Simulation summary

Compound, Symmetry, Method, Result
Hf2Ni12P7, P-6, r2SCAN, elastic constant C11 320 GPa; elastic constant C12 171 GPa; elastic constant C13 151 GPa; elastic constant C33 306 GPa; elastic constant C44 81.6 GPa
MgRu2O8, P1, r2SCAN+rVV10, elastic constant C44 8.5 GPa; elastic constant C55 10.7 GPa; elastic constant C66 5.7 GPa; elastic constant C14 -0.1 GPa; elastic constant C15 -1.0 GPa; elastic constant C16 -2.1 GPa
Pd5InP, P4/mmm, r2SCAN, elastic constant C11 235 GPa; elastic constant C12 170 GPa; elastic constant C13 118 GPa; elastic constant C33 262 GPa; elastic constant C44 54.1 GPa; elastic constant C66 104 GPa
TlErP2Se6, P21, r2SCAN+rVV10, elastic constant C46 1.2 GPa
HfV3O9, Cc, r2SCAN+U, elastic constant C44 17.3 GPa; elastic constant C55 35.7 GPa; elastic constant C66 35.9 GPa; elastic constant C15 -6.8 GPa; elastic constant C25 5.4 GPa; elastic constant C35 10.5 GPa
CoRuAsO6, P-31c, r2SCAN+U, elastic constant C11 351 GPa; elastic constant C12 157 GPa; elastic constant C13 82.1 GPa; elastic constant C33 180 GPa; elastic constant C44 61.9 GPa; elastic constant C15 -11.2 GPa
InTa3S6, P63/mcm, r2SCAN, elastic constant C11 163 GPa; elastic constant C12 45.1 GPa; elastic constant C13 1.2 GPa; elastic constant C33 27.7 GPa; elastic constant C44 10.2 GPa
Zr3Zn4Al2, C2/m, r2SCAN, elastic constant C11 243 GPa; elastic constant C12 63.7 GPa; elastic constant C13 39.6 GPa; elastic constant C22 233 GPa; elastic constant C23 63.3 GPa; elastic constant C33 237 GPa
PtSnF6, C2/m, r2SCAN+rVV10, elastic constant C11 35.7 GPa; elastic constant C12 29.8 GPa; elastic constant C13 31.5 GPa; elastic constant C22 106 GPa; elastic constant C23 40.9 GPa; elastic constant C33 48.4 GPa
Ca2PtGeSi2, Fmmm, r2SCAN, elastic constant C11 199 GPa; elastic constant C12 29.3 GPa; elastic constant C13 70.5 GPa; elastic constant C22 93.4 GPa; elastic constant C23 29.1 GPa; elastic constant C33 206 GPa
Ba5Pt2In, I4/mcm, r2SCAN, elastic constant C11 38.1 GPa; elastic constant C12 26.6 GPa; elastic constant C13 18.0 GPa; elastic constant C33 39.4 GPa; elastic constant C44 12.9 GPa; elastic constant C66 10.5 GPa
UMn4Al8, I4/mmm, r2SCAN, elastic constant C11 247 GPa; elastic constant C12 26.4 GPa; elastic constant C13 36.3 GPa; elastic constant C33 215 GPa; elastic constant C44 78.1 GPa; elastic constant C66 56.4 GPa